Computed values

## intermetallic CrIr2, film with its surfaces parallel to the (001) planes, approximately 8 Å in thickness, {0001}-oriented in the parent hexagonal frame, gold in place of the outermost iridium
r²SCAN results
remark: doubtful
workfunction: 5.06 eV